Calculated properties

compound; system; theory; remark; Hf 4f7/2 core ionization energy (relative to the vacuum level of the surface with no adsorbate, calibrated using one experimental peak) [eV]
bare monoclinic-phase HfO2 (-111) substrate; "surface Hf atom (bonded to 6 O, and to O of the adsorbate; 1.4 Å below the adsorbate-free surface's top heavy atom; one of 2 alike) beside reacted CF3COOH (split into C2F3O2 (on Hf) and H (on O)), areal coverage of 0.76 per square nanometer"; r2SCAN ΔSCF on r2SCAN+rVV10 geometries; "its lab check passed, but had no case like this; its calibration, in a metal, may not carry over; other products may be lower; less sure for a transition metal in a compound"; 21.60